DFT results

Formula & Case & Functional & Remark & Initial-state O 1s binding-energy shift (relative to its element's mean in the defect-free film) [eV] & Initial-state O 1s binding-energy shift (relative to the same atom without the defect) [eV] \\
\hline
amorphous InGaZnO₄ quenched at 3 K/ps & O atom (neighbours Zn at 1.92 Å (which has 4 O), In at 2.07 Å (4 O), In at 2.12 Å (6 O), Zn at 2.16 Å (3 O); 2.67 Å from the defect) at an O vacancy with one H 2.2 Å away (charge -1; as H on metal; the missing O was bonded to 1 In, 1 Ga and 2 Zn; the metals nearest to the vacant site are Ga at 1.7 Å, Zn at 1.8 Å, Zn at 2.3 Å, In at 2.4 Å and Zn at 2.9 Å) & DFT (r2SCAN) & not checked against measurements; a learned potential made the glass; metals trap two of the electrons, and in HSE06 such forms are almost never as stable as charge +1; without the cell's charged background, about 0.2 eV higher per unit of positive charge; with the core hole its sign may differ & 0.17 & 0.64 \\